Compound & Space group & Case & Functional & Volume per atom [Å³/atom] \\
\hline
Mg3Fe9O16 & P2 & - & r²SCAN+U & 10.6 \\
Ca$_4$AuSb$_3$ & C2/m & - & r²SCAN & 32.5 \\
CuCoScF$_7$ & P$\bar{1}$ & - & r²SCAN+U & 12.2 \\
SrTa2P2 & I4/mmm & - & r²SCAN & 20.6 \\
Cs$_5$KAsI$_3$ & P1 & no spin & r²SCAN & 64.7 \\
Al$_4$Ge$_3$ & I$\bar{4}$m2 & - & r²SCAN & 21.8 \\
TaRh$_3$Ge & Cmmm & - & r²SCAN & 14.6 \\
Ca2MnTc3O9 & Pnma & - & HSE06 & 11.2 \\
HfRuPo & F$\bar{4}$3m & - & r²SCAN & 21.8 \\
Zn4BeO5 & P21 & - & r²SCAN & 10.6 \\
MgCdSi & F$\bar{4}$3m & - & r²SCAN & 21.3 \\
GeRuO$_4$ & Cmmm & no spin & r²SCAN & 10.0 \\